Computed values

- Zr2HfPb3O9 [P3m1, no. 156], (0001) plane strained biaxially by -1.5%: LAK hole mass (harmonic mean over directions) 0.909 m_e, energy relative to the unstrained cell 6.458 meV/atom, mean in-plane stress, positive in tension -4.382 GPa